Simulation summary

We ran r2SCAN+U+rVV10 on MnWO4(SeO3) (P-3, no. 147) and found that its volume is 12.7 Å^3/atom. We ran r2SCAN on Cm6NiSb2 (Immm, no. 71) and found that its volume is 28.0 Å^3/atom. We ran r2SCAN+rVV10 on Al2Te3 (C2/m, no. 12) and found that its volume is 33.0 Å^3/atom. We ran r2SCAN on Pa2CrSi2 (Cmmm) and found that its volume is 19.9 Å^3/atom. We ran r2SCAN+rVV10 on Zn2AlO2(AsO4) (Aem2, no. 39) and found that its volume is 10.4 Å^3/atom. When YTiN2 (Pnma, no. 62) is calculated with r2SCAN, the volume is 12.0 Å^3/atom. When YRuO4 (P21/c) is calculated with HSE06, the volume is 11.9 Å^3/atom. When Ca2CrMn2P2O2 (I4/mmm) is calculated with r2SCAN, the volume is 14.9 Å^3/atom. When Na2W4O13 (C2/m) (no spin) is calculated with r2SCAN, the volume is 13.5 Å^3/atom. We ran r2SCAN on LiHgPb2 (Pmmm) and found that its volume is 25.6 Å^3/atom. When Ta2FeAl3 (P63/mmc, no. 194) is calculated with r2SCAN, the volume is 14.8 Å^3/atom. When MoGa2Si (P4/mmm, no. 123) is calculated with r2SCAN, the volume is 14.9 Å^3/atom. When MgSnSe (P4/nmm, no. 129) is calculated with r2SCAN+rVV10, the volume is 23.8 Å^3/atom. When ScReMn2Fe6Ge2 (P3m1, no. 156) is calculated with rVV10, the volume is 13.1 Å^3/atom. When Nb3NiSi2 (Pmc21, no. 26) is calculated with r2SCAN, the volume is 15.1 Å^3/atom. We ran r2SCAN+rVV10 on PtTiF7 (P1, no. 1) and found that its volume is 13.3 Å^3/atom.